Computed values

compound, symmetry, system, method, vacuum work function [eV]
Au₄Ag₂Pt₃, No. 164, (01-12) surface, r²SCAN+rVV10, 5.19
RhZrGe, No. 62, (201) surface, r2SCAN meta-GGA, 3.99
Mg2Ta2Mo3N8, Cmcm, (011) surface, r2SCAN meta-GGA, 3.94
Au3Sn, P63/mmc, (0001) surface, r²SCAN+rVV10, 4.86
Sn₂IrNi, No. 58, "(010) surface, no spin", r²SCAN+rVV10, 4.35
rock-salt YS, Fm-3m, (001) surface, r²SCAN+rVV10, 2.32
Cu2NiSi, Cmce, "(201) surface, no spin", r2SCAN meta-GGA, 4.91
ZrSc₂Ge₃, No. 63, (113) surface, r2SCAN meta-GGA, 4.12